First-principles data

Task: estimate the mBJ result for tetragonal SnCdO2 in P4mm.
Answer: harmonic average of the effective mass of holes over crystal directions 0.848 m0

Task: estimate the DFT-r2SCAN result for monoclinic Ti5MoC6 in C2/m.
Answer: calculated VBM–CBM gap 0.0 eV

Task: estimate the DFT-PBE result for tetragonal Li2CdSiSe4 in I-4 (under biaxial strain of +2.4% in the (001) plane).
Answer: calculated minimum direct band gap 2.478 eV

Task: estimate the DFT-PBE result for monoclinic ordered In0.5Ga1.5O3 in Cm (under biaxial strain of +2.4% in the (100) plane) (remark: doubtful).
Answer: harmonic average of the effective mass of holes over crystal directions 0.605 m0

Q: What does GW (G0W0@PBE) give for W2Se3Te in P3m1 (-3% uniaxial strain along [11-20])?
A: The calculated minimum direct band gap is 1.703 eV.

Task: estimate the DFT-PBE result for zinc-blende CdSe (+1.5% axial strain in the [001] direction).
Answer: crystallographic density Dx 5.315 g/cc, average nearest-neighbor distance ⟨dNN⟩ 2.688 angstrom, minimum first-shell coordination distance d_min of Cd 2.688 angstrom, maximum distance from Cd to its first-shell neighbors 2.688 angstrom and mean ε_trans -0.611 %
In experiments on unstrained CdSe (zinc blende, F-43m), the density is 5.66 g/cm³.

Q: What does SevenNet-l3i5 (machine-learned potential) give for orthorhombic AgInS2 in Pmn21?
A: The relative energy vs. I-42d ordering is 76.14 meV atom⁻¹.

Task: estimate the MACE-MPA-0 (machine-learned potential) result for Pb2TiNbO6 in P4/mmm.
Answer: atomic volume 13 Å³ per atom